Computed values

formula, symmetry, functional, result
La2CoRhGe4, Amm2, DFT (r2SCAN), volume 20 Å^3/atom
monoclinic KAg2CuTe2, "C2/m, no. 12", r²SCAN+rVV10, average atomic basin volume of potassium from Bader analysis 22.2 Å3; average atomic basin volume of silver from Bader analysis 19.7 Å3; average atomic basin volume of copper from Bader analysis 14.3 Å3; average atomic basin volume of tellurium from Bader analysis 38.6 Å3